Computed values

With transition-state theory on r²SCAN+rVV10, we obtain for the reaction MoOCl(μ-O)* + H2 → MoHCl(OH)(μ-O)* on Si(100)-(2×1), with one H on each dimer atom, carrying the product of Si-H* + MoO2Cl2 → Si-MoO2Cl* + HCl (with one of its O inserted into a bond of the surface) (1.18 nm² cell, gas at 10 Pa) (remark: not checked against measurements; a barrierless path may exist; a spin crossing wasn't calculated; a structure isn't fully relaxed; its electronic state is in doubt; the path was followed in a higher electronic state; the precursor's own reaction is doubtful) a log10 of the forward rate per site in s⁻¹, ignoring the reverse reaction (250 °C) of -6.3. Calculations on the reaction HfCl4 → HfCl3* + Cl* at a full inhibitor layer of butylphosphonic acid (bound by BuPO3H2 → PC4H10O3* + H*; 2.8 per nm²), less one molecule per cell, on native cobalt oxide, modelled as wurtzite CoO(0001) with 5.7 bridging OH/nm² (1.40 nm² cell, gas at 10 Pa) with transition-state theory on r²SCAN+rVV10 (remark: not checked against measurements; from a constrained structure, not a true saddle; no saddle was found; with estimated vibrations) yield a log10 of the forward rate per site in s⁻¹, ignoring the reverse reaction (250 °C) of 4.1. With transition-state theory on HSE06-D3(BJ)//r²SCAN+rVV10, we obtain for the reaction [CHO2]* + HfCl4 → Cl* + [CHO2]HfCl3* at a full inhibitor layer of HCOOH (bound by HCOOH + OH* → CHO2* + H2O; 6.7 per nm²) on amorphous HfO2 with 6.7×10¹⁴ OH/cm² (1.19 nm² cell, gas at 10 Pa) (remark: not checked against measurements; from a constrained structure, not a true saddle; no saddle was found; one patch of a glass that a learned potential made; with estimated vibrations) a log10 of the forward rate per site in s⁻¹, ignoring the reverse reaction (250 °C) of 4.0. Calculations on the reaction [C4H10N]* + MoO2Cl2 → Cl* + [C4H10N]MoO2Cl* at a full inhibitor layer of butylamine (bound by BuNH2 → C4H10N* + ½ H2; 5.6 per nm²), less one molecule per cell, on clean (100) surface of TiN (1.78 nm² cell, gas at 10 Pa) with transition-state theory on optB88-vdW//r²SCAN+rVV10 (remark: not checked against measurements; from a constrained structure, not a true saddle; no saddle was found; with estimated vibrations) yield a log10 of the forward rate per site in s⁻¹, ignoring the reverse reaction (400 °C) of 4.2.